Calculated properties

| formula | space group | theory | magnetic moment [μ_B/atom] |
|---|---|---|---|
| Fe2GeO5 | P-1 | r2SCAN+U | 0.00 |